Crystal & Symmetry & Case & Functional & Remark & Result \\
\hline
LaScAg2Cd2P4 & P3m1 & 1 + 1 superlattice & WC & doubtful: it includes the strain energy of another functional's geometry & formation energy -0.62 eV/atom \\
CsO$_2$Sc & R$\bar{3}$m, no. 166 & - & DFT-PBEsol & - & volume 15.8 Å^3/atom \\
Fe2CoPt & P-6m2 & - & DFT-PBEsol & - & unit-cell parameter a 2.639 angstrom; length of lattice vector c 8.188 angstrom; theoretical density 12.30 g/cc; avg. NN distance r$_{NN}$ 2.497 angstrom; average distance between Co and its 12 nearest neighbours 2.544 angstrom \\
IrLaPdSb$_2$ & P4/nmm, no. 129 & - & DFT-r2SCAN & - & volume 22.4 Å^3/atom \\
Hf3Zr3FeSe2 & P-62m & 1 + 1 superlattice & DFT-PBEsol & - & formation energy -0.75 eV/atom \\
BiInP$_2$ & R3m, no. 160 & - & DFT-PBEsol & - & volume 22.2 Å^3/atom \\
CoNi & P4/nmm, no. 129 & 4/4 SL & MEAM (force field) & - & volume 11.0 Å^3/atom \\
B19 TiAu & Pmma & - & AM05 & - & density of electronic states g(E) within roughly 0.4 eV on either side of the Fermi level 1.203 states/eV per atom; DOS spin polarization near E$_F$ 4.68 % \\
Cu$_6$Ir$_2$NiPt & Pm, no. 6 & - & DFT-PBEsol & - & density of electronic states g(E) within roughly 0.4 eV on either side of the Fermi level 0.734 states/eV per atom \\
AlB$_4$Ti & P6/mmm, no. 191 & 1/1 SL & PBEsol+DMFT & - & long-time d-shell moment in the paramagnet (maximum over sites) 0.157 Bohr magnetons; largest instantaneous d-shell moment m$_{inst}$ 1.565 Bohr magnetons; quasiparticle mass renormalisation 1.141 \\
Li$_2$NbO$_4$Ta & P$\bar{6}$m2, no. 187 & 3/3 SL & DFT-r2SCAN & - & theoretical density 7.688 g/cc; avg. NN distance r$_{NN}$ 2.114 angstrom; unit-cell parameter a 2.898 angstrom; length of lattice vector c 31.33 angstrom; average distance between Nb and its 6 nearest neighbours 2.135 angstrom; average distance between Ta and its 6 nearest neighbours 2.141 angstrom \\
Al$_2$NbO$_8$V & Pmma, no. 51 & 2/2 SL & DFT-r2SCAN & doubtful & average electron effective mass 3.93 m_0 \\
NiO$_2$ & - & atomically thin sheet, bilayer, 180° twist, O on top of O & HSE06+D3 & - & computed band gap E$_g$ 2.93 eV \\
CrSCl & - & sheet, two layers, turned 180°, Cl over Cl & DFT (LDA) & - & net spin moment 1.00 μB per atom \\
LaScPd2InGa & P2/m & 1 + 1 superlattice & DFT-r2SCAN & - & volume 21.3 Å^3/atom \\
Cr$_3$Fe$_3$N$_2$ & P321, no. 150 & 1/1 SL & mBEEF & doubtful: it includes the strain energy of another functional's geometry & formation energy 0.09 eV/atom \\
As$_2$Fe$_2$NSr$_2$ & C2/m, no. 12 & - & DFT-PBEsol & - & unit-cell parameter a 10.92 angstrom; cell length b 3.892 angstrom; length of lattice vector c 7.056 angstrom; theoretical density 6.024 g/cc; avg. NN distance r$_{NN}$ 2.181 angstrom; conventional unit cell angle β 124.0 degrees \\
CeSnO4 & R-3m & 2 + 2 superlattice & PET-OMat-S (machine-learned potential) & - & arithmetic mean of the Voigt and Reuss shear moduli 59.22 GPa; Hill-averaged Young's modulus 159.6 GPa; Poisson's ratio (Voigt–Reuss–Hill average) 0.348; polycrystalline longitudinal elastic wave velocity v$_l$ 5.969 km s⁻¹; transverse acoustic velocity v$_T$ in polycrystalline form 2.883 km s⁻¹; Θ$_D$ (elastic) 415.3 K \\
HfP$_2$Rh$_2$ & P$\bar{3}$m1, no. 164 & - & DFT (LDA) & - & density of electronic states g(E) within roughly 0.4 eV on either side of the Fermi level 0.512 states/eV per atom \\
InS$_3$Sc$_3$Se$_3$ & R3, no. 146 & 1/1 SL & DFT-PBEsol & - & hole conductivity effective mass (directional harmonic mean) 0.473 m_0 \\
HfNTiZn & P2/c, no. 13 & 2/2 SL & DFT-r2SCAN & - & volume 14.1 Å^3/atom \\
BaFeLa$_2$ & R3m, no. 160 & - & r2SCAN+rVV10 & - & computed band gap E$_g$ 0.00 eV \\
AgCd$_5$ & P4/mmm, no. 123 & - & DFT-PBEsol & - & formation energy 0.00 eV/atom \\
Ir2SnGe & P-6m2 & 1 + 1 superlattice & DFT-r2SCAN & - & density of electronic states g(E) within roughly 0.4 eV on either side of the Fermi level 0.345 states/eV per atom \\
GaNi$_3$Te$_2$ & - & atomically thin sheet, bilayer, parallel stacking, Te over Te & HISS & - & vacuum work function 4.69 eV \\
CZn$_2$ & Fm$\bar{3}$m, no. 225 & - & DFT (LDA) & - & 50th-percentile optical transition energy 3.425 eV \\
CaGaPd$_2$Sr & P2, no. 3 & 2/2 SL & DFT-PBEsol & - & computed band gap E$_g$ 0.00 eV \\
Co$_2$HfMn$_2$Zn & Imm2, no. 44 & 1/1 SL & DFT-PBEsol & not the ground state & average distance between Co and its 6 nearest neighbours 2.396 angstrom \\
Ba$_2$CaMgPb$_2$ & P2$_1$/c, no. 14 & 2/2 SL & DFT-PBEsol & - & formation energy -0.57 eV/atom \\
SrPtSnSiGe & P4mm & 1 + 1 superlattice & DFT (LDA) & - & density of electronic states g(E) within roughly 0.4 eV on either side of the Fermi level 0.310 states/eV per atom \\
Al$_2$CuLiS$_2$Se$_2$ & P$\bar{4}$, no. 81 & 2/2 SL & r2SCAN+D4 & doubtful: it includes the strain energy of another functional's geometry & formation energy -1.13 eV/atom \\
Hg$_2$Se$_2$TeZn & Cmc2$_1$, no. 36 & - & Stillinger-Weber (force field) & - & volume 28.1 Å^3/atom \\